DFT results

| Compound | Case | Method | Remark | Result |
|---|---|---|---|---|
| gas-phase reaction Hf(NEtMe)(OMe)3 → HfH(OMe)3 + MeN=CHMe | - | ωB97M(2)//PBE0-D3(BJ) | not checked against measurements; the saddle lies below the separated products | activation enthalpy at 298 K (one step) 164.8 kJ/mol |
| an O vacancy near the interface of amorphous Al2O3 on amorphous SiO2 | 0.5 Å into the amorphous Al2O3 from interface 2, at a site bonded to 3 Al | r2SCAN | one site in one model; shallow levels aren't counted; includes a wider rearrangement of the stack; a lower structure may be missing | stable charge with the Fermi level at the VBM of amorphous Al2O3 2 e; stable charge with the Fermi level at the CBM of amorphous Al2O3 0.00 e |
| OH-terminated amorphous HfO$_{2}$ (6.7 OH nm⁻²) | reaction O-H* + Hf(OtBu)4 → O-Hf(OtBu)3* + tBuOH (Hf(OtBu)4 = tetrakis(tert-butoxo)hafnium), at a gas pressure of 10 Pa, in a 2.39 nm² simulation cell | transition-state theory on rev-vdW-DF2//r²SCAN+rVV10 | this method missed its lab check on sticking probabilities; includes a surface proton's move; one patch of a glass that a learned potential made | log10 of the net rate per site in s⁻¹, ignoring competing reactions (150 °C) 4.1; log10 of the net rate per site in s⁻¹, ignoring competing reactions (250 °C) 4.0; log10 of the net rate per site in s⁻¹, ignoring competing reactions (350 °C) 3.7; log10 of the net rate per site in s⁻¹, ignoring competing reactions (450 °C) 2.4 |
| amorphous SiO2 with 4.1 OH per nm² | benzaldehyde adsorbed, 1.45 nm² cell | r²SCAN+rVV10 | one patch of a glass that a learned potential made; the slab has a lower form | shortest distance from the molecule's O to the surface's H 1.70 Å; net Bader charge of the adsorbed molecule 0.08 e |